r2SCAN run on rhombohedral ordered In0.2Sc0.2Al0.6N (R3m) finished: cell volume per atom = 12.2 Å3/atom
PET-OMat-S (machine-learned potential) run on rhombohedral GaSrB2O6 (R-3), -0.5% equibiaxial strain in (0001) finished: cell volume per atom = 11.7 Å3/atom
r2SCAN run on tetragonal NiPtCo2Ru2 (P4/mmm) finished: cell volume per atom = 12.8 Å3/atom
HSE12 run on Zr2Ru (P-3m1) finished: cell volume per atom = 18.6 Å3/atom